At the DD-PBE0 on HSE06 geometries level, Ti substituting for Si (Ti_Si) in β-Si3N4 (charge -2, spin 1, about Cs symmetry, nucleus: Si with 4 N at 1.64 to 1.74 Å, 3.17 Å from the atom with the most spin) shows a site spin magnetisation (Voronoi-cell integration) of 0.009 electrons. According to DD-PBE0 on HSE06 geometries, a substitutional Ir impurity (Ir_Si) in c-Si (charge 0, spin 1/2, about C3v symmetry, nucleus: Si with 1 Ir at 2.31 Å and 3 Si at 2.35 to 2.39 Å, 2.31 Å from the atom with the most spin, mean of 3 alike) has a site spin magnetisation (Voronoi-cell integration) of 0.047 electrons. According to PBEsol on HSE06 geometries, Mo on Hf's site in monoclinic HfO2 (P21/c) (charge +1, spin 1/2, about C1 symmetry, nucleus: Hf with 7 O at 2.04 to 2.23 Å, 3.41 Å from the atom with the most spin) has a site spin magnetisation (Voronoi-cell integration) of 0.007 electrons. At the r2SCAN on HSE06 geometries level, Ni substituting for Si (Ni_Si) in 4H-SiC (4H polytype, charge +1, spin 1/2, on the hexagonal site of Si, about Cs symmetry, nucleus: C with 4 Si at 1.88 to 1.89 Å, 4.74 Å from the atom with the most spin, mean of 2 alike) shows a site spin magnetisation (Voronoi-cell integration) of 0.016 electrons. At the PBEsol on HSE06 geometries level, a P interstitial (P_i) in ZB InP (charge +2, spin 1/2, about C3v symmetry, nucleus: In with 4 P at 2.53 to 2.75 Å, 5.04 Å from the atom with the most spin, mean of 3 alike) (remark: this charge is never the stable one) shows a site spin magnetisation (Voronoi-cell integration) of 0.006 electrons. At the r2SCAN on HSE06 geometries level, Fe substituting for Si (Fe_Si) in α-quartz SiO2 (charge 0, spin 2, about C2 symmetry, nucleus: Fe with 4 O at 1.74 to 1.76 Å, part of the defect and with the most spin) shows a site spin magnetisation (Voronoi-cell integration) of 3.314 electrons. According to HSE06 hybrid DFT, the complex formed by the Ga vacancy and W substituting for In (V_Ga–W_In) in InGaZnO4 (P2/m) (Ga and Zn ordered in rows, charge +1, spin 1/2, on the In site with 6 O at a mean 2.19 Å, about C1 symmetry, nucleus: W with 7 O at 1.79 to 2.41 Å, part of the defect, 4.52 Å from the atom with the most spin) (remark: not fully relaxed) has a site spin magnetisation (Voronoi-cell integration) of 0.000 electrons.